When ordered Ta0.25Nb1.75N3 (space group Pm, monoclinic) is calculated with r2SCAN, the formation energy per atom is -1.14 eV/atom.
We ran PET-OMat-S (machine-learned potential) on the Na(As) defect in luzonite Cu3AsS4 (1 in every 4 substituted) and found that its substitution energy E_sub is 0.15 eV.
When the (101) surface of Sc3Rh2Pt (space group P4/mmm) (9.1 Å film) is calculated with AM05, the E_vac − E_F is 2.82 eV.
We ran PBEsol on the (010) surface of Fe3Ni4 (space group Immm) (8.8 Å film) and found that its total magnetic moment per atom is 1.52 μB/atom.
We ran BEEF-vdW on a (10-11) film of Ti4Mo3 (about 11 Å thick ({433} on the underlying cubic axes), with Hf for the outermost Ti) and found that its theoretical bandgap energy is 0.00 eV.
When ordered FrBr0.4I0.6 (110) (space group C2/m, monoclinic) (5.1-Å-thick slab) is calculated with HSE06, the theoretical bandgap energy is 4.17 eV.
When IrAgGe2 (100) (space group Pmn21, orthorhombic) (7.4-Å-thick slab) is calculated with optB88-vdW (remark: doubtful: it includes the strain energy of another functional's geometry), the specific surface energy is 0.89 J m-2.
We ran BEEF-vdW on the V(Sn) (q = 0) defect in CsRbSn2O3 (space group R-3m, rhombohedral) (vs. pure elements, 28 atoms/cell) (remark: doubtful: it includes the strain energy of another functional's geometry) and found that its energy of formation is 4.17 eV.
We ran HSE06 on a sheet of TiCrCl6 and found that its ionization potential (IP) is 7.06 eV.
We ran r2SCAN+rVV10 on a sheet of CaTlSCl (space group R3m, rhombohedral) (1 layer thick) and found that its cleavage energy E_cl is 0.33 J m-2.
When ordered GeS0.5Te0.5 (space group P21/m, monoclinic) is calculated with HSE06, the theoretical bandgap energy is 0.80 eV.
We ran PBEsol on the Al(Co) (q = 0) defect (8-fold site) in Ru2Co3Al5 (space group P4/mmm, tetragonal) (vs. pure elements, 40 atoms/cell) and found that its energy of formation is 1.09 eV.